| compound | system | theory | remark | initial-state O 1s binding-energy shift (relative to its element's mean in the defect-free film) [eV] | initial-state O 1s binding-energy shift (relative to the same atom without the defect) [eV] |
|---|---|---|---|---|---|
| low-density non-crystalline InGaZnO4 (mass density 5.53 g/cm³) | O atom (bonded to 1 In, 1 Ga and 1 Zn; 3.04 Å from the defect) at an O vacancy holding two H (charge +2; as one H on metal and a hydroxyl; the missing O was bonded to 2 In and 1 Zn; nearest metals In at 2.1 Å, In at 2.1 Å, Zn at 2.6 Å, Zn at 3.6 Å and Zn at 3.6 Å) | r²SCAN | not checked against measurements; a learned potential made the glass; without the cell's charged background, about 0.2 eV higher per unit of positive charge; with the core hole its sign may differ | 0.62 | 0.22 |